First-principles data

PBEsol run on Nb3C2 [C2/m] finished: average volume per atom = 13 A^3/atom
r2SCAN run on YZn2Ge2 [Cmcm], (001) surface, 7.9 Å film finished: vacuum work function = 4.0 eV
HSE06 run on Zn6TaTi2 [P6/mmm], gold dopant on a zinc site, 1 of 18 replaced finished: average DOS within approximately ±0.4 eV of the Fermi level = 0.460 states/eV per atom
TPSS run on AlMo2W [Fm-3m], neutral antisite aluminum on the molybdenum sublattice, 32-atom host supercell, chemical potentials taken from the elemental phases (remark: doubtful: it includes the strain energy of another functional's geometry) finished: formation energy = -0.1 eV
HSE06 run on SnGe8C [R3m] finished: computed bandgap = 0.0 eV
r2SCAN+rVV10 run on Bi2ZnSr6 [P31m] finished: average DOS within approximately ±0.4 eV of the Fermi level = 0.675 states/eV per atom
HSE06 run on Al3Pd7 (110) [C2/m], 3.9 Å thick film (remark: doubtful) finished: average DOS within approximately ±0.2 eV of the Fermi level = 0.291 states/eV per atom
LDA run on Hg6SSe2Te3 [P1], neutral tellurium vacancy (site 1 of 3), 36-atom host supercell, chemical potentials taken from the elemental phases (remark: doubtful: it includes the strain energy of another functional's geometry) finished: formation energy = 1.8 eV
r2SCAN run on Ni3IrB2, (100)-oriented film, t_film ≈ 11 Å, surface ∥ parent {111}_cubic, outermost Ir → Co finished: net magnetization = 0.1 μB per atom
r2SCAN run on Al3RhMg3Si2 (10-10) [P-62m], 17.4 Å thick film finished: vacuum work function = 4.0 eV
HSE06+D3 run on Hf5SSe8Te [Cm], freestanding sheet, 1 ML finished: computed Eg (direct) = 1.911 eV
HSE06 run on Cd3ZnCs4As4 [I-42m] finished: average volume per atom = 32 A^3/atom